Calculated properties

Q: What does AM05 give for K-site Ba in monoclinic KPbF₂Br (No. 15) (substituted fraction x = 1/6) (remark: doubtful: it includes the strain energy of another functional's geometry)?
A: The substitution energy is -0.38 eV.

Q: What does DFT-LDA give for rhombohedral Ti₂Cr₂CN₃(112̄0) surface (No. 166) (slab thickness = 5.9 Å)?
A: The density of states within about 0.2 eV of the Fermi level is 0.687 states/eV per atom and the largest spin moment on one atom is 0.001 μB.